Simulation summary

crystal & case & theory & remark & result \\
\hline
GaN & Ga-site Tc, charge +1, spin 1/2, about Cs symmetry, nucleus: Ga with 4 N at 1.92 to 2.01 Å, 3.12 Å from the atom with the most spin & HSE06 & - & e²qQ/h for ⁶⁹Ga 23.0 MHz; quadrupole asymmetry parameter 0.29; ∫(ρ↑ − ρ↓) dV over the atom's Voronoi cell 0.012 electrons; site-projected net spin of s character (PAW sphere) 0.004 electrons; local p-channel spin population (PAW-sphere projection) 0.009 electrons; integrated d spin density inside the atomic PAW sphere 0.002 electrons \\
β-Ga2O3 & K_Ga, charge +1, spin 3/2, on the Ga site with 4 O at a mean 1.84 Å, about C1 symmetry, nucleus: Ga with 6 O at 1.88 to 2.11 Å, 5.07 Å from the atom with the most spin & HSE06 & a lower, rearranged state exists & e²qQ/h for ⁶⁹Ga -23.4 MHz; quadrupole asymmetry parameter 0.82; ∫(ρ↑ − ρ↓) dV over the atom's Voronoi cell -0.010 electrons; site-projected net spin of s character (PAW sphere) -0.006 electrons; local p-channel spin population (PAW-sphere projection) -0.010 electrons \\